Simulation summary

According to r2SCAN+rVV10, C7H15NO3 in P21 has a hole mass parallel to the c-axis of 36 mₑ.

According to DFT (r2SCAN), Cu2O in Imma has a Re(ε) at 633 nm of 9.2 and an imaginary part of the relative permittivity at 633 nm of 4.0.

According to r2SCAN+U, Ba2LaCu3O6 in P4/mmm has a cell volume per atom of 15.3 A^3/atom.

At the DFT (r2SCAN) level, Ti3TaRh4 in Pmma shows a ρλ product along the least favorable axis of 13.3 ×10⁻¹⁶ Ω m².

At the DFT (r2SCAN) level, ZrMnC in P-62m shows an absorptive part of the interband relative permittivity at 0.5 eV of 31, an absorptive part of the interband relative permittivity at 0.75 eV of 24, an absorptive part of the interband relative permittivity at 1 eV of 25, an absorptive part of the interband relative permittivity at 1.25 eV of 24, an absorptive part of the interband relative permittivity at 1.5 eV of 22 and an absorptive part of the interband relative permittivity at 2 eV of 28.

According to DFT (r2SCAN), SrFePdP in P4/nmm has an average iron spin moment with its induced spin polarisation included of 2.59 μB.

According to DFT (r2SCAN), Ho2Pd2In in P4/mbm has a mean Bader effective charge Q_B of Ho of 1.58 e, a mean Bader effective charge Q_B of Pd of -1.34 e and a mean Bader effective charge Q_B of In of -0.48 e.

At the DFT (r2SCAN) level, MgPt5Ga in P4/mmm shows a closest Pt–Ga contact distance of 2.55 Å and a closest Mg–Pt contact distance of 2.77 Å.